Calculated properties

According to rev-vdW-DF2, M'-type YTaO4 (remark: doubtful: it includes the strain energy of another functional's geometry) has a relative energy E_rel (reference: P-4m2 structure) of -210.6 meV/atom.